ZnF2(110), ligand transfer F* + Zn(CH3)2 → CH3* + ZnF(CH3), which hands CH3 to a top Zn atom (originally bonded to 5 F), surface unit cell of 1.65 nm²
functional: r2SCAN+rVV10
carbon-zinc distance in the transition-state geometry, for the bond that forms: 2.02 Å
zinc-fluorine distance in the transition-state geometry, for the bond that forms: 2.76 Å
zinc-carbon distance in the transition-state geometry, for the bond that breaks: 2.26 Å
lower bound on ν‡, the imaginary frequency at the saddle point: 23 cm⁻¹